Calculated properties

| compound | system | method | remark | result |
|---|---|---|---|---|
| amorphous In-Ga-Zn oxide (In:Ga:Zn = 3:1:1) | O atom (bonded to 3 In and 1 Ga; 2.91 Å from the defect) at interstitial H (charge -1; as a hydroxyl; nearest metals In at 2.4 Å, In at 2.5 Å, In at 2.9 Å, Ga at 2.9 Å and Ga at 3.3 Å) | DFT-r2SCAN | not checked against measurements; a learned potential made the glass; metals trap two of the electrons, and in HSE06 such forms are almost never as stable as charge +1; without the cell's charged background, about 0.2 eV higher per unit of positive charge; with the core hole its sign may differ | O 1s binding energy shift without final-state effects, relative to the O average in the defect-free film 0.42 eV; initial-state chemical shift of the O 1s XPS binding energy from the same atom's defect-free value -0.14 eV |
| amorphous In-Zn mixed oxide with a molar In-to-Zn ratio of 1:3 | O atom (neighbours Zn at 2.04 Å (which has 4 O), In at 2.15 Å (5 O), In at 2.18 Å (5 O), In at 2.26 Å (6 O)), sample 4, generated by quenching, no defect introduced | DFT-r2SCAN | not checked against measurements; a learned potential made the glass | O 1s binding energy shift without final-state effects, relative to the O average in the defect-free film 0.70 eV |